RuH(PF₂)* → Ru(PF₂)* + H* on Ru(0001) by RPBE//rev-vdW-DF2 => activation energy from the adsorbed reactant 0.14 eV
NH₃* → NH₂* + H* on Ni(111) by RPBE//rev-vdW-DF2 => activation energy from the adsorbed reactant 1.45 eV, transition-state energy referenced to the vapour-phase reactant 0.98 eV
AlH₂I* dissociation to AlH₂* + I* on the CoAl(110) surface exposing both Al and Co by r²SCAN+rVV10//rev-vdW-DF2 (remark: the same calculation in rev-vdW-DF2 missed its lab check; the saddle is mainly another motion than the bond's breaking; the slab's lower magnetic state isn't used) => activation energy from the adsorbed reactant 1.05 eV, transition-state energy referenced to the vapour-phase reactant -3.08 eV
the reaction CH3Br* → CH3* + Br* on Si-terminated Mo3Si(110) by optB88-vdW//rev-vdW-DF2 (remark: the same calculation in rev-vdW-DF2 missed its lab check) => activation energy from the adsorbed reactant 0.89 eV, transition-state energy referenced to the vapour-phase reactant 0.27 eV